DFT results

| formula | system | method | remark | Δns in the atomic sphere relative to the same atom without the defect |
|---|---|---|---|---|
| amorphous InGaZnO4 | Ga atom (with a share of the trapped electrons; neighbours O at 1.85, 1.88 and 1.90 Å; nearest metal In at 2.62 Å; 1.63 Å from the defect) at an O vacancy (charge 0; the missing O was bonded to 1 In, 1 Ga and 1 Zn; nearest metals In at 1.6 Å, Ga at 1.6 Å, Zn at 2.7 Å, Zn at 3.1 Å and Ga at 3.4 Å) | r²SCAN | a learned potential made the glass | 0.05 |